Simulation summary

## SnCa<sub>3</sub>F<sub>2</sub> (Pnma, orthorhombic), temperature: 600, bands: hse06, carriers: holes, doping: 19
derived from AMSET without the carriers' screening of phonons (r2SCAN's bands fitted to HSE06's, with spin-orbit coupling), and from the phonons' Boltzmann equation (r2SCAN) results
peak figure of merit with holes at 600 K for the lattice scaled from 300 K: 0.159

## Cu2ZnSiSe3S (P1)
r2SCAN+rVV10 results
density: 5.08 g/cm³
energy above competing phases: 4 meV/atom
cohesive energy: 3.77 eV/atom

## Mg2ZnTe3 (Cc)
derived from AMSET without the carriers' screening of phonons (r2SCAN's bands fitted to HSE06's, with spin-orbit coupling), and from the phonons' Boltzmann equation (r2SCAN+rVV10) results
peak figure of merit with holes at 900 K for the lattice scaled from 300 K: 0.323

## RhZr (Pnma, orthorhombic)
r2SCAN meta-GGA results
density: 8.91 g/cm³
energy above competing phases: -81 meV/atom
cohesive energy: 6.44 eV/atom
states at Fermi level: 0.41 per eV per atom

## Ba3Pb2(BO3)3Cl (C2221), (010) surface
r2SCAN+rVV10 results
remark: perhaps lowered by a distortion
surface energy: 0.8 J/m2

## GaTe (gallium telluride) (R3m, rhombohedral)
r2SCAN with the gap of HSE06, with independent particles results
highest principal long-wave refractive index: 3.08
energy of the single oscillator that stands for its dispersion: 4.5 eV

## Hf<sub>3</sub>B<sub>3</sub>C (Cmcm, orthorhombic)
DFT (PBEsol) results
bulk modulus: 236 GPa

## CrCaSi<sub>4</sub>O<sub>10</sub> (P4/ncc, tetragonal)
r2SCAN+U results
bulk modulus: 107 GPa

## delafossite YCuO2 (R-3m)
r2SCAN meta-GGA results
formation energy: -2.6 eV/atom

## Y<sub>2</sub>O<sub>2</sub>Te (yttrium oxytelluride) (I4/mmm, tetragonal)
HSE06 hybrid DFT results
computed least direct gap: 3.04 eV
density: 5.87 g/cm³
energy above competing phases: -102 meV/atom

## Bi2W3O12 (P21/c)
HSE06, of the electrons alone, at long wavelengths results
birefringence: 0.085
refractive index: 2.086

## Nb<sub>8</sub>SrO<sub>14</sub> (Pbam, orthorhombic)
r2SCAN meta-GGA results
density: 6.19 g/cm³
energy above competing phases: -29 meV/atom
cohesive energy: 6.81 eV/atom